1. gas-phase reaction BCl2(NHiPr) → BHCl2 + HN=CMe2: CCSD(T)//PBE0-D3(BJ) (remark: not checked against measurements) reaction enthalpy at 298 K 211.1 kJ/mol
2. gas-phase reaction WOBr2 → WOBr + Br: ωB97M(2)//PBE0-D3(BJ) (remark: not checked against measurements; a ground state's spin is unsure) reaction enthalpy at 298 K 391.6 kJ/mol
3. the gas-phase abstraction AlH(CH3)2 + OH → AlH(CH2)(CH3) + H2O: r2SCAN-D4//ωB97X-D3(BJ) enthalpy of reaction at 298 K -84.4 kJ/mol
4. gas-phase reaction Ti(NMe2)4 + H2 → TiH(NMe2)3 + HNMe2: PBE0-D3(BJ) (remark: not checked against measurements) reaction enthalpy at 298 K 86.0 kJ/mol, entropy of reaction at 298 K and 1 bar 47 J/(mol K)
5. gas-phase conversion of WBr5 to W(SiH3)Br4 via silylation by SiH4 with release of HBr: PW6B95-D3(BJ)//ωB97X-D3(BJ) (remark: not checked against measurements; strong spin-orbit coupling is left out) enthalpy of reaction at 298 K 69.2 kJ/mol
6. gas-phase reaction Al(Me-amd)(C2H5)2 → Al(Me-amd)(C2H5)(CH2) + CH3, Me-amd: N,N'-dimethylacetamidinate: ωB97M(2)//PBE0-D3(BJ) (remark: not checked against measurements) reaction enthalpy at 298 K 354.3 kJ/mol
7. the gas-phase ligand exchange Al(N(CH3)2)3 + AlH3 → AlH(N(CH3)2)2 + AlH2(N(CH3)2): ωB97M-V//ωB97X-D3(BJ) (remark: not checked against measurements) enthalpy of reaction at 298 K -22.4 kJ/mol, molar Gibbs energy change on reaction at 100 °C and a pressure of 1 bar -34.2 kJ/mol, molar Gibbs energy change on reaction at 200 °C and a pressure of 1 bar -37.9 kJ/mol, molar Gibbs energy change on reaction at 300 °C and a pressure of 1 bar -41.8 kJ/mol, molar Gibbs energy change on reaction at 400 °C and a pressure of 1 bar -45.7 kJ/mol
8. gas-phase reaction MoO2(acac)2 + H2 → MoO2H(acac) + Hacac, acac: acetylacetonato: CCSD(T)//PBE0-D3(BJ) (remark: not checked against measurements) reaction enthalpy at 298 K 119.8 kJ/mol
9. gas-phase reaction Ru(C2H5)Cp(CO)2 + cyclo[CH2SiH2CH2SiH2] → Ru(CH2SiH2CH2SiH2CH2CH3)Cp(CO)2, second reactant: a molecular model of a carbosilane ring of two Si; surface modeled: a low-k organosilicate: PBE0-D3(BJ)//ωB97X-D3(BJ) (remark: not checked against measurements) enthalpy of reaction at 298 K -87.9 kJ/mol
10. the gas-phase oxidative addition RhH(CO)3 + SiH2Cl2 → RhH2(SiHCl2)(CO)3: PW6B95-D3(BJ)//ωB97X-D3(BJ) (remark: the same calculation in ωB97M-V missed its lab check on transition metals' reaction enthalpies) enthalpy of reaction at 298 K -59.0 kJ/mol
11. gas-phase abstraction Ru(CH2CHCHCH2)(PhEt) + OH → Ru(cyclo[C(CH2CH2)CHCHCHCHCH])(CH2CHCHCH2) + H2O, PhEt: ethylbenzene: r2SCAN-D4//ωB97X-D3(BJ) (remark: the same calculation in ωB97M-V missed its lab check on transition metals' reaction enthalpies) enthalpy of reaction at 298 K -76.3 kJ/mol
12. gas-phase reaction Nb(NEtMe)5 → NbH(NEtMe)4 + MeN=CHMe: PBE0-D3(BJ) (remark: not checked against measurements) reaction enthalpy at 298 K 126.7 kJ/mol, entropy of reaction at 298 K and 1 bar 211 J/(mol K)
13. gas-phase protolysis Hf(N(CH3)2)4 + HCl → Hf(N(CH3)2)3Cl + HN(CH3)2: ωB97M-V//ωB97X-D3(BJ) (remark: this method missed its lab check on transition metals' reaction enthalpies) enthalpy of reaction at 298 K -115.9 kJ/mol, molar Gibbs energy change on reaction at 100 °C and a pressure of 1 bar -122.7 kJ/mol, molar Gibbs energy change on reaction at 200 °C and a pressure of 1 bar -125.1 kJ/mol, molar Gibbs energy change on reaction at 300 °C and a pressure of 1 bar -127.4 kJ/mol, molar Gibbs energy change on reaction at 400 °C and a pressure of 1 bar -129.7 kJ/mol
14. gas-phase abstraction reaction of H atoms with RhCl3 to give RhCl2 and HCl: PW6B95-D3(BJ)//ωB97X-D3(BJ) (remark: the same calculation in ωB97M-V missed its lab check on transition metals' reaction enthalpies; a ground state's spin is unsure) enthalpy of reaction at 298 K -231.1 kJ/mol
15. the gas-phase ligand exchange TiF4 + Al(CH3)3 → Ti(CH3)F3 + Al(CH3)2F: CCSD(T)//ωB97X-D3(BJ) (remark: not checked against measurements) enthalpy of reaction at 298 K -23.0 kJ/mol
16. gas-phase reaction WF5 + SiH4 → WHF4 + SiH3F: PBE0-D3(BJ) (remark: not checked against measurements) reaction enthalpy at 298 K -22.0 kJ/mol, entropy of reaction at 298 K and 1 bar 8 J/(mol K)
17. gas-phase reaction of Ni(CO)3 with CH4 giving the oxidative-addition product NiH(CH3)(CO)3: ωB97M-V//ωB97X-D3(BJ) (remark: this method missed its lab check on transition metals' reaction enthalpies; a species has a lower, rearranged form; the path may end in a higher isomer of the product) enthalpy of reaction at 298 K 133.0 kJ/mol, molar Gibbs energy change on reaction at 100 °C and a pressure of 1 bar 185.1 kJ/mol, molar Gibbs energy change on reaction at 200 °C and a pressure of 1 bar 199.0 kJ/mol, molar Gibbs energy change on reaction at 300 °C and a pressure of 1 bar 212.5 kJ/mol, molar Gibbs energy change on reaction at 400 °C and a pressure of 1 bar 225.8 kJ/mol
18. gas-phase reaction InH2(NH2) → InH + NH3: ωB97M(2)//PBE0-D3(BJ) (remark: not checked against measurements) reaction enthalpy at 298 K 24.8 kJ/mol
19. gas-phase reaction Ir(allyl)(C2H4)2 + NH3 → Ir(NH2)(C2H4)2 + propene: ωB97M-V//PBE0-D3(BJ) (remark: not checked against measurements) reaction enthalpy at 298 K 110.6 kJ/mol, Gibbs free energy change of the reaction at 298 K and 1 bar 97 kJ/mol, Gibbs free energy change of the reaction at 500 K and 1 bar 89 kJ/mol, Gibbs free energy change of the reaction at 700 K and 1 bar 81 kJ/mol
20. vapor-phase ligand metathesis of IrCl(CO)3 with AlH(CH3)2 giving IrH(CO)3 and Al(CH3)2Cl: PBE0-D3(BJ)//ωB97X-D3(BJ) (remark: not checked against measurements) enthalpy of reaction at 298 K -105.1 kJ/mol
21. vapor-phase ligand metathesis of GaF3 with BCl3 giving GaClF2 and BCl2F: ωB97M-V//ωB97X-D3(BJ) (remark: not checked against measurements) enthalpy of reaction at 298 K -96.2 kJ/mol, molar Gibbs energy change on reaction at 100 °C and a pressure of 1 bar -102.8 kJ/mol, molar Gibbs energy change on reaction at 200 °C and a pressure of 1 bar -104.5 kJ/mol, molar Gibbs energy change on reaction at 300 °C and a pressure of 1 bar -106.1 kJ/mol, molar Gibbs energy change on reaction at 400 °C and a pressure of 1 bar -107.7 kJ/mol
22. the gas-phase ligand exchange MoF6 + BH3 → MoHF5 + BH2F: ωB97M-V//ωB97X-D3(BJ) (remark: not checked against measurements) enthalpy of reaction at 298 K -37.9 kJ/mol, molar Gibbs energy change on reaction at 100 °C and a pressure of 1 bar -51.6 kJ/mol, molar Gibbs energy change on reaction at 200 °C and a pressure of 1 bar -54.9 kJ/mol, molar Gibbs energy change on reaction at 300 °C and a pressure of 1 bar -58.2 kJ/mol, molar Gibbs energy change on reaction at 400 °C and a pressure of 1 bar -61.3 kJ/mol
23. the gas-phase ligand exchange MoO2Cl2 + AlH(CH3)2 → MoH(O)2Cl + Al(CH3)2Cl: PBE0-D3(BJ)//ωB97X-D3(BJ) (remark: not checked against measurements) enthalpy of reaction at 298 K -41.6 kJ/mol
24. the gas-phase reaction WOI2 → WI2 + O: optB88-vdW//PBE0-D3(BJ) (remark: not checked against measurements) reaction enthalpy at 298 K 783.6 kJ/mol